* monoclinic LaSbCN2 [P2_1/m]: GGA-PBEsol ΔHf -0.8 eV/atom
* trigonal MnAg4 [P-3m1]: GGA-PBE ΔHf 0.1 eV/atom
* triclinic CoMn2TaO6 [P1]: r2SCAN meta-GGA ΔHf -2.2 eV/atom
* monoclinic Li4SiO3(O2) [P2_1/m]: r2SCAN meta-GGA ΔHf -2.2 eV/atom